We ran DFT-r2SCAN on Y3GaO6 (R3) and found that its volume per atom is 13.1 Å³ per atom.